When a free-standing (110) film of 8 cation layers cut from monoclinic (P21/c) ZrO2 (at +1.5% biaxial strain, bare) is calculated with r²SCAN+rVV10 (remark: not checked against measurements; the k-mesh can miss a band edge), the electron affinity from the bulk CBM, averaged over both surfaces is 1.94 eV.
When a free-standing (111) slab of polar orthorhombic (Pca21) Hf0.5Zr0.5O2 with 5 cation layers (polarization along c, alternating Hf and Zr planes, 2 F⁻ adsorbed on the positive surface and as many O replaced by F on the negative surface per 45 Å² cell) is calculated with r²SCAN+rVV10 (remark: not checked against measurements; it may have no barrier to the lower form; only metastable; the k-mesh can miss a band edge), the electron affinity of the P+ face measured from the bulk EC is 2.17 eV and the electron affinity (EA) based on the bulk conduction band edge, on the face with negative polarisation charge is 2.04 eV.
We ran r²SCAN+rVV10 on an M-phase (P21/c) HfO2 (111) film with 5 layers of metal ions and vacuum on both sides (double-sided H2O adsorption, 5 per side per 49 Å² cell) (remark: not checked against measurements; some molecules are loosely bound and turn easily; sensitive to the arrangement of H; the k-mesh can miss a band edge) and found that its electron affinity from the bulk CBM, averaged over both surfaces is 0.80 eV.